First-principles data

HSE06 hybrid DFT gives the Σ3 (111)[1-10] symmetric tilt grain boundary in diamond-cubic Si (remark: from thin grains and few k-points, so it can be tenths of an eV off) a computed electronic band gap of 1.17 eV, a highest occupied level relative to the bulk VBM of 0.04 eV and an energy of the lowest empty state relative to the bulk conduction-band edge of 0.09 eV.